First-principles data

DFT (r2SCAN) run on BaGa2Ir2 (Fddd, orthorhombic) finished: resistivity × MFP, worst axis = 509 ×10⁻¹⁶ Ω m²
DFT (r2SCAN) run on Mg2NiPdGe2 (Ibam) finished: resistivity × MFP, worst axis = 14.2 ×10⁻¹⁶ Ω m²
r2SCAN+rVV10 run on InPSbSr2 (P21/m, monoclinic) finished: resistivity × MFP, worst axis = 67.6 ×10⁻¹⁶ Ω m²
DFT (r2SCAN) run on YMgAg (Pnma) finished: resistivity × MFP, worst axis = 30.8 ×10⁻¹⁶ Ω m²
DFT (r2SCAN) run on As2Ni7Sb2V (I4/mmm, tetragonal) finished: resistivity × MFP, worst axis = 85.5 ×10⁻¹⁶ Ω m², current spin polarization = -10 %
DFT (r2SCAN) run on Co2RuSc6 (Immm, orthorhombic) finished: resistivity × MFP, worst axis = 67.6 ×10⁻¹⁶ Ω m², current spin polarization = 12 %
DFT (r2SCAN) run on AuCuMn (I4mm, tetragonal) finished: resistivity × MFP, worst axis = 14.0 ×10⁻¹⁶ Ω m², current spin polarization = 50 %
DFT (r2SCAN) run on CaGe2PdRh (I-4m2, tetragonal) finished: resistivity × MFP, worst axis = 15.8 ×10⁻¹⁶ Ω m²
DFT (r2SCAN) run on CrIr6V (P-6m2, hexagonal) finished: resistivity × MFP, worst axis = 15.5 ×10⁻¹⁶ Ω m²
DFT (r2SCAN) run on AlAu3La3Mg2 (Amm2, orthorhombic) finished: resistivity × MFP, worst axis = 32.5 ×10⁻¹⁶ Ω m²
DFT (r2SCAN) run on AgBa2CIr (P4/mmm, tetragonal) finished: resistivity × MFP, worst axis = 41.1 ×10⁻¹⁶ Ω m²
DFT (r2SCAN) run on B3CrNb (Cmcm, orthorhombic) finished: resistivity × MFP, worst axis = 22.1 ×10⁻¹⁶ Ω m²
DFT (r2SCAN) run on AlB6Hf2 (P6/mmm, hexagonal) finished: resistivity × MFP, worst axis = 15.4 ×10⁻¹⁶ Ω m²
DFT (r2SCAN) run on Au4Ba2Ge3Mg (P-4m2, tetragonal) finished: resistivity × MFP, worst axis = 29.5 ×10⁻¹⁶ Ω m²
r2SCAN+rVV10 run on BaTl2Sb (P4mm) finished: resistivity × MFP, worst axis = 148 ×10⁻¹⁶ Ω m²
DFT (r2SCAN) run on As2CeNi2 (I4/mmm, tetragonal) finished: resistivity × MFP, worst axis = 26.4 ×10⁻¹⁶ Ω m²